In experiments on bulk SnS2 (hexagonal, P-3m1), the band gap is 2.3 eV. HSE06@PBE predicts that the (001) facet of SnS2 (stannic sulfide) (Fd-3m) (10.4 Å film) has a theoretical E_gap of 1.82 eV.
DFT (r2SCAN) predicts that a N_B center in Ni2B (dinickel boride) (I4/mcm) (1 in 8) has a DOS near EF (about ±0.4 eV) of 0.629 states/eV per atom.
revPBE gives CaZn2As2(10-11) surface (P-3m1) (12.9 Å film) (remark: doubtful: it includes the strain energy of another functional's geometry) a surface energy γ of 0.61 J/m^2.
DFT-PBEsol predicts that Zn3S2Se (P3m1) has a length of lattice vector a of 3.850 Å, a unit cell dimension c of 9.441 Å, a density of 4.647 g/cm^3, a mean nearest-neighbor separation of 2.335 Å and a minimum nearest-neighbour distance of 2.312 Å.
DFT (LDA) gives a 2D form of ZrSnS4 (P2/m) (2 layers) an energy of cleavage of 0.32 J/m^2.
DFT (r2SCAN) predicts that Bi substituting for Si in Y5Si3 (P63/mcm) (16.7% Bi) has a length of lattice vector a of 8.558 Å, a unit cell dimension c of 6.408 Å, an avg. dopant–NN distance (11 neighbors) of 3.302 Å and a per-atom volume change ΔV/V0 of 2.790 %.
DFT-PBEsol gives AuCu3-type ScIn3 a formation energy from the elements of -0.37 eV per atom.
DFT-PBE predicts that Ge3Si8P (Cm) (far pair) has a theoretical max. energy gap near EF of 0.241 eV and a theoretical HOMO-LUMO energy gap ΔEHL of 0.000 eV.
EAM (force field) gives Fe14CoPd (Pm-3m) a Voigt–Reuss–Hill shear modulus of 77.02 GPa, an E_VRH of 201.6 GPa, a highest Gamma-point phonon wavenumber of the calculated cell of 313.7 cm-1, an energy relative to the composition-weighted average of Fe7Co and Fe7Pd in their Im-3m forms of -2.869 meV/atom, a ν (Hill average) of 0.309 and a longitudinal sound velocity vl (polycrystalline) of 5.785 km s⁻¹.
r²SCAN+D3(BJ) gives a sheet of brucite MgH2O2 (P-3m1) (3 layers) a theoretical minimum vertical band gap of 4.093 eV.
In the lab, Cu (Fm-3m) shows a mean surface energy of 1.6 J/m² (solid just below melting point, approximate). DFT-PBE gives the (0001) surface of 4H-Cu (P63/mmc) (18.7 Å film) (remark: doubtful: it includes the strain energy of another functional's geometry) a surface energy γ of 1.26 J/m^2.
DFT-PBE gives a 2D form of SnPtS2Se2 (Pm) (3 layers) a mh* (harmonic average over directions) of 0.709 m_0.
DFT-PBE gives GaAl2As2Sb (Cm) a me* of 0.06 m_0.
hybrid DFT (HSE06) predicts that theta-aluminum(III) oxide(100) surface (17.4 Å film) has a VBM depth below vacuum of 8.13 eV.
In the lab, bulk TiO2 (anatase, I41/amd) shows a smallest direct gap of 3.5 eV. hybrid DFT (HSE06) gives the (11-20) facet of TiO2 (titanium(IV) oxide) (P6_222) (6.7 Å film) a theoretical minimum vertical band gap of 4.259 eV.
PBE0@PBE predicts that baddeleyite-type NbNO(001) surface (P2_1/c) (7.6 Å film) has an EA of 4.22 eV.